Simulation summary

Calculations on orthorhombic Al$_{2}$GaAuLa [#44] with HSE03 yield a near-Fermi-level density of states (DOS, window half-width ≈ 0.2 eV) of 0.223 states/eV per atom.

Calculations on the (100) surface of Hf2MoSi2 [P4/mbm] (13.2 Å film) with TM yield a near-Fermi-level density of states (DOS, window half-width ≈ 0.2 eV) of 0.649 states/eV per atom.

With r2SCAN meta-GGA, we obtain for hexagonal Ag$_{6}$CaSr$_{2}$ [#191] a near-Fermi-level density of states (DOS, window half-width ≈ 0.2 eV) of 0.347 states/eV per atom.

With BEEF-vdW, we obtain for the (001) surface of W4Mo3 [C2/m] (5.2 Å film) a near-Fermi-level density of states (DOS, window half-width ≈ 0.2 eV) of 1.194 states/eV per atom.

With r2SCAN meta-GGA, we obtain for a cubic IrRuMgGe(110) slab [#216] (d$_{slab}$ = 4.3 Å) a near-Fermi-level density of states (DOS, window half-width ≈ 0.2 eV) of 1.355 states/eV per atom.

Calculations on a rhombohedral Ag$_{3}$Pt$_{2}$(10$\bar{1}$1) slab [#166] (d$_{slab}$ = 7.2 Å) with DFT (PBEsol) yield a near-Fermi-level density of states (DOS, window half-width ≈ 0.2 eV) of 0.533 states/eV per atom.

Calculations on a monoclinic Mo$_{3}$Zr$_{2}$Ge$_{4}$(010) slab [#14] (d$_{slab}$ = 10.2 Å) with r2SCAN meta-GGA yield a near-Fermi-level density of states (DOS, window half-width ≈ 0.2 eV) of 0.572 states/eV per atom.

Calculations on a trigonal MoWTa$_{2}$C$_{4}$(11$\bar{2}$0) slab [#156] (d$_{slab}$ = 5.9 Å) with DFT (PBEsol) yield a near-Fermi-level density of states (DOS, window half-width ≈ 0.2 eV) of 0.662 states/eV per atom.

Calculations on a (101)-oriented film of BiSr$_{2}$F$_{2}$ (~8 Å thick, indexed on the ordered crystal's axes, outermost F replaced by Cl) with DFT (PBEsol) yield a near-Fermi-level density of states (DOS, window half-width ≈ 0.2 eV) of 0.310 states/eV per atom.

Calculations on a (110)-oriented film of InSrBa (approx. thickness 14 Å, Ca instead of the outermost Ba) with WC yield a near-Fermi-level density of states (DOS, window half-width ≈ 0.2 eV) of 1.210 states/eV per atom.

With MS1, we obtain for tetragonal La$_{5}$PSe$_{4}$ [#139] a near-Fermi-level density of states (DOS, window half-width ≈ 0.2 eV) of 0.477 states/eV per atom.

Calculations on an orthorhombic InMgSr$_{3}$(010) slab [#63] (d$_{slab}$ = 11.0 Å) with DFT-LDA yield a near-Fermi-level density of states (DOS, window half-width ≈ 0.2 eV) of 0.805 states/eV per atom.